{"compound": "BiSb3SeTe5", "space_group": "Cm", "system": "neutral Sb-site vacancy (site 3 of 3), cell size N_atoms = 30", "method": "PBE+D3(BJ)", "theoretical widest band gap in the vicinity of the Fermi level [eV]": 0.319, "theoretical E_gap (HOMO-LUMO) [eV]": 0.000}
{"compound": "Hf2TaNbRe2", "space_group": "C2/m", "method": "PBE", "density of states within about 0.4 eV of the Fermi energy [states/eV per atom]": 0.519}
{"compound": "BeO2Zn (11-20) surface", "space_group": "P3m1", "system": "thickness t = 8.9 Å", "method": "optB86b-vdW", "electron affinity (EA) [eV]": 3.79}
{"compound": "NaS2Y (11-20) surface", "space_group": "R-3m", "system": "thickness t = 9.8 Å", "method": "r2SCAN", "electron affinity (EA) [eV]": 2.66}
{"compound": "ZrSnS2Se2", "space_group": "P2/m", "system": "sheet, 3 layers", "method": "PBE+D3(BJ)", "mean nearest-neighbour distance [Å]": 2.616, "thickness between the outermost atoms [Å]": 15.07, "average interlayer spacing [Å]": 5.911}
{"compound": "O2Ti (001) surface", "space_group": "Pnma", "system": "thickness t = 13.5 Å", "method": "PBE", "remark": "doubtful: it includes the strain energy of another functional's geometry", "specific surface energy [J/m²]": 0.65, "measured": "O2Ti (rutile, P42/mnm): mean surface energy = 2.2 J/m² (calorimetry)"}
{"compound": "ordered CsCl0.6Br0.4", "space_group": "Cmmm", "system": "neutral Br-site vacancy, 30-atom cell, chemical potentials of the pure elements", "method": "MACE-MPA-0 (machine-learned potential)", "formation energy E_f [eV]": 3.20}
{"compound": "ordered CdS0.5Se0.5", "space_group": "P3m1", "system": "Cd-site In (next to 3 S and 1 Se), site fraction 1/18", "method": "BLYP+D3", "remark": "doubtful: it includes the strain energy of another functional's geometry", "substitution energy [eV]": 0.39}
{"compound": "Na3As-type AsRb3 (0001) surface", "system": "thickness t = 5.4 Å", "method": "PBE", "electron affinity (EA) [eV]": 1.94}
{"compound": "Al3BiO6", "space_group": "R3", "method": "SCAN", "theoretical band gap [eV]": 3.06}
{"compound": "N5Sc3Y2 (110) surface", "space_group": "I4/mmm", "system": "thickness t = 4.7 Å", "method": "PBE", "mean nearest-neighbour distance [Å]": 2.180, "slab thickness d between the centres of the outermost atoms [Å]": 2.393, "minimum atomic pair distance r_min [Å]": 2.090}
{"compound": "Be4ReGa", "space_group": "F-43m", "system": "Zn substituting for Ga, 1 in 4", "method": "PBEsol", "lattice constant a [Å]": 6.165, "doped-site bond distance d_avg, averaged over the 16 nearest neighbours [Å]": 2.589, "per-atom volume change ΔV/V0 [%]": -0.248}